Computed values

Formula; Symmetry; System; Method; Mean isomer shift against Ir metal [mm/s]
IrCuLa₂O₆; P2₁/m; iridium-193 Mössbauer spectra; DFT-r2SCAN; -1.22
Sn₄AgIr₃Ba₂; P-4m2; iridium-193 Mössbauer spectra; DFT-r2SCAN; 0.05
Be₂Ir₂CoFeSi₂; P-4m2; iridium-193 Mössbauer spectra; DFT-r2SCAN; 0.39
GaIr₅Sc₂B₂; P4/mbm; iridium-193 Mössbauer spectra; DFT-r2SCAN; -0.20
TaNb3Ir4; Pmma; 193Ir Mössbauer spectrum; DFT-r2SCAN; 1.13
Ir₃MgLa₂Ge₄; P-4m2; iridium-193 Mössbauer spectra; DFT-r2SCAN; 0.31
Sc2HfIr5B2; P4/mbm; 193Ir Mössbauer spectrum; DFT-r2SCAN; 0.29
Ga₄AgIr₃Sr₂; P-4m2; iridium-193 Mössbauer spectra; DFT-r2SCAN; 0.78
Ir₆NiV; Fmmm; iridium-193 Mössbauer spectra; DFT-r2SCAN; 0.48
In₂Ir₃Hf₂; R-3m; iridium-193 Mössbauer spectra; DFT-r2SCAN; 0.38
La2MnIr3Sb4; P-4m2; 193Ir Mössbauer spectrum; DFT-r2SCAN; -0.42
Ir₂MnZr₃; Cmmm; iridium-193 Mössbauer spectra; DFT-r2SCAN; 1.71
Ir₃CoY₂Si₄; P-4m2; iridium-193 Mössbauer spectra; DFT-r2SCAN; 1.19
Ir₂ScY₂; C2/m; iridium-193 Mössbauer spectra; DFT-r2SCAN; 2.29
Ir₃Fe₉B₄; Pm; iridium-193 Mössbauer spectra; DFT-r2SCAN; 0.05
Ir; P6₃/mmc; iridium-193 Mössbauer spectra; DFT-r2SCAN; -0.02
CoIr3; Imm2; 193Ir Mössbauer spectrum; DFT-r2SCAN; 0.33
Y2Ir4SnGe3; P-4m2; 193Ir Mössbauer spectrum; DFT-r2SCAN; 0.05
Ir₆Ca₃P₅; Pmmn; iridium-193 Mössbauer spectra; DFT-r2SCAN; -0.30
Ir₂Co; Pnma; iridium-193 Mössbauer spectra; DFT-r2SCAN; 0.53
Ir3B2; Fdd2; 193Ir Mössbauer spectrum; DFT-r2SCAN; -0.35
Zn₉Ir₃Sr₂; C2/c; iridium-193 Mössbauer spectra; DFT-r2SCAN; 0.22
Zn₂Ir₅SiB₂; P4/mbm; iridium-193 Mössbauer spectra; DFT-r2SCAN; -0.74
Ir₄WTa₃; Pmmm; iridium-193 Mössbauer spectra; DFT-r2SCAN; 0.86